Computed values

compound  symmetry  method  remark  K<sub>0</sub> [GPa]
HfCu  Pmma  PET-OMAD-S (machine-learned potential)  doubtful  126
Ga2Al3P3As2  R3m  GFN1-xTB (tight binding)  -  65
Cd2YSbO6  R3  MACE-MPA-0 (machine-learned potential)  -  139
GaAsSiTe  P3m1, trigonal  SevenNet-l3i5+D3(BJ) (machine-learned potential)  -  43
Ta2Nb2W4B3C  Cm  PET-OMat-S (machine-learned potential)  -  238
MgLaZnIn<sub>2</sub>  I4mm, tetragonal  DFT-PBEsol  -  56
Al<sub>4</sub>PtNi  Cmmm, orthorhombic  DFT-PBEsol  -  132
Na2AgCl3  Immm  PBE0  -  30